According to PET-OMat-S (machine-learned potential), AlIr₂TaSr (space group I4̄m2) has an elastic stiffness c44 of 45.42 GPa, a Poisson's ratio from the Hill-averaged bulk and shear moduli of 0.349, an isotropic aggregate V_P of 4.075 km s⁻¹, a transverse sound velocity v_t of the polycrystalline aggregate of 1.965 km s⁻¹ and a Debye temperature from elastic constants of 240.9 K.
According to PET-OMAD-S (machine-learned potential), RhCaGeSi₂ (space group I4mm) has an elastic stiffness c44 of 36.24 GPa, a Poisson's ratio from the Hill-averaged bulk and shear moduli of 0.364, an isotropic aggregate V_P of 5.143 km s⁻¹, a transverse sound velocity v_t of the polycrystalline aggregate of 2.378 km s⁻¹ and a Debye temperature from elastic constants of 307.3 K.
At the PET-OMat-S (machine-learned potential) level, Ni₃Co₂Si₁₀ (space group I4/mmm) shows an elastic stiffness c44 of 62.02 GPa and a Poisson's ratio from the Hill-averaged bulk and shear moduli of 0.354.
According to PET-MAD-S 1.6 (machine-learned potential), ordered CaSe₀.₈Te₀.₂ (space group I4/m) has an elastic stiffness c44 of 27.40 GPa, a Poisson's ratio from the Hill-averaged bulk and shear moduli of 0.222, an isotropic aggregate V_P of 4.869 km s⁻¹, a transverse sound velocity v_t of the polycrystalline aggregate of 2.910 km s⁻¹ and a Debye temperature from elastic constants of 317.7 K.
According to MACE-MPA-0 (machine-learned potential), Zr₂C (space group P3̄m1) has an elastic stiffness c44 of 42.36 GPa, a Poisson's ratio from the Hill-averaged bulk and shear moduli of 0.278, an isotropic aggregate V_P of 5.547 km s⁻¹, a transverse sound velocity v_t of the polycrystalline aggregate of 3.074 km s⁻¹ and a Debye temperature from elastic constants of 394.4 K.
At the MACE-MPA-0 (machine-learned potential) level, Sn₃CuBa (space group I4mm) shows an elastic stiffness c44 of 21.23 GPa, a Poisson's ratio from the Hill-averaged bulk and shear moduli of 0.344, an isotropic aggregate V_P of 3.214 km s⁻¹, a transverse sound velocity v_t of the polycrystalline aggregate of 1.568 km s⁻¹ and a Debye temperature from elastic constants of 173.8 K.
At the MACE-MPA-0 (machine-learned potential) level, AlCoTa₄ (space group P4/mcc) shows an elastic stiffness c44 of 82.03 GPa, a Poisson's ratio from the Hill-averaged bulk and shear moduli of 0.335, an isotropic aggregate V_P of 4.921 km s⁻¹, a transverse sound velocity v_t of the polycrystalline aggregate of 2.453 km s⁻¹ and a Debye temperature from elastic constants of 320.6 K.
At the DFT-PBEsol level, wurtzite AlSb (space group P6₃mc) shows an elastic stiffness c44 of 22.73 GPa, a Poisson's ratio from the Hill-averaged bulk and shear moduli of 0.277, an isotropic aggregate V_P of 4.658 km s⁻¹, a transverse sound velocity v_t of the polycrystalline aggregate of 2.586 km s⁻¹ and a Debye temperature from elastic constants of 278.1 K. Experimentally, AlSb (F-43m) has a Poisson's ratio of 0.26 (polycrystal, 298 K), a longitudinal speed of sound of 4.85 km/s (298 K), a transverse speed of sound of 2.84 km/s and a Debye temperature of 292 K.
At the Stillinger-Weber (force field) level, Hg₇ZnSe₄Te₄ (space group P3m1) shows an elastic stiffness c44 of 15.80 GPa, a highest Γ-point phonon frequency of the simulation cell of 278.5 cm-1, a ΔH_mix relative to Zn₂SeTe (P3m1) and Hg₂SeTe (P3m1) of 7.391 meV per atom, a Poisson's ratio from the Hill-averaged bulk and shear moduli of 0.343, an isotropic aggregate V_P of 2.979 km s⁻¹ and a transverse sound velocity v_t of the polycrystalline aggregate of 1.455 km s⁻¹.
According to MACE-MPA-0 (machine-learned potential), FeTa₃Zr₂ (space group R3̄m) has an elastic stiffness c44 of 54.47 GPa, a highest Γ-point phonon frequency of the simulation cell of 148.9 cm-1, a Poisson's ratio from the Hill-averaged bulk and shear moduli of 0.326, an isotropic aggregate V_P of 4.313 km s⁻¹, a transverse sound velocity v_t of the polycrystalline aggregate of 2.191 km s⁻¹ and a Debye temperature from elastic constants of 276.2 K.
At the PET-OMat-S (machine-learned potential) level, Y2ZrN3 (space group P-3m1) shows an elastic stiffness c44 of 136.5 GPa, a Poisson's ratio from the Hill-averaged bulk and shear moduli of 0.205, an isotropic aggregate V_P of 7.535 km s⁻¹, a transverse sound velocity v_t of the polycrystalline aggregate of 4.588 km s⁻¹ and a Debye temperature from elastic constants of 631.0 K.
At the PET-OMAD-S (machine-learned potential) level, Rh₅Mg₄Ge (space group P4/mmm) shows an elastic stiffness c44 of 74.66 GPa, a Poisson's ratio from the Hill-averaged bulk and shear moduli of 0.289, an isotropic aggregate V_P of 5.286 km s⁻¹, a transverse sound velocity v_t of the polycrystalline aggregate of 2.879 km s⁻¹ and a Debye temperature from elastic constants of 393.2 K.